Calculated properties

With transition-state theory on rev-vdW-DF2//r2SCAN+rVV10, we obtain for the etch step Cl2(g) → Cl (held as an anion, near the surface but with no covalent bond to it) + Cl (on the site's own Si and its neighbour Si), with the surface's Si-Si parted (the first reaction of Cl2 near the Si-Si back bond of (*Si)2(*SiCl)SiCl) on Si(100)-(2×1), with one Cl on each dimer atom (1.18 nm² cell) (remark: r2SCAN+rVV10 missed its lab check on barriers; another bond may react more easily) a log10 of the rate per vacant site in s⁻¹ for barrier crossing from the gas phase, 1 Torr and 25 °C of -5.0, a log10 of the rate per vacant site in s⁻¹ for barrier crossing from the gas phase, 1 Torr and 250 °C of -1.8, a log10 of the rate per vacant site in s⁻¹ for barrier crossing from the gas phase, 1 Torr and 600 °C of 0.0, a log10 of the rate coefficient in s⁻¹ for crossing the activation barrier from the adsorbed state, 25 °C of 2.2 and a log10 of the rate coefficient in s⁻¹ for crossing the activation barrier from the adsorbed state, 250 °C of 6.2.
Calculations on the reaction O-H* + TiF4 → O-TiF3* + HF (first ligand exchange) on (101) surface of α-cristobalite SiO2 with 4.9 Q³ silanols per nm² (1.63 nm² cell) with transition-state theory on HSE06-D3(BJ)//r2SCAN+rVV10 with a ωB97M-V cluster correction (remark: r2SCAN+rVV10 missed its lab check on barriers; the products lie above the transition state) yield a base-10 logarithm of the forward reaction rate (s⁻¹ per vacant site) for the gaseous reactant at 1 Torr and 200 °C of 2.3, a base-10 logarithm of the forward reaction rate (s⁻¹ per vacant site) for the gaseous reactant at 1 Torr and 300 °C of 1.9, a base-10 logarithm of the forward reaction rate (s⁻¹ per vacant site) for the gaseous reactant at 1 Torr and 400 °C of 1.6, a log10(k_f/s⁻¹) at 100 °C starting from the adsorbed pre-reaction complex of 0.8, a log10(k_f/s⁻¹) at 200 °C starting from the adsorbed pre-reaction complex of 3.1 and a log10(k_f/s⁻¹) at 300 °C starting from the adsorbed pre-reaction complex of 4.6.